Computed values

When Co2LaSrN2 [#115] (constrained to the SrLaRh2N2 lattice) is calculated with DFT-LDA, the total magnetic moment per atom is 0.05 μB/atom. We ran r2SCAN meta-GGA on monoclinic ZrO2 [P21/c] (-1.2% uniaxial strain along [010]) and found that its largest Zr–ligand distance in the first coordination shell is 2.270 Å and its mean strain normal to the load axis is 0.592 %. When Ni4Fe [#71] (-1.5% biaxial strain parallel to (100)) is calculated with r2SCAN meta-GGA, the mean atomic volume is 10.6 A^3/atom. When rock-salt CaO [Fm-3m] (+1.6% biaxial strain in the (111) plane) is calculated with DFT-LDA, the total energy per atom referenced to zero strain is 5.209 meV/atom and the mean in-plane normal stress in the tension-positive convention is 3.987 GPa.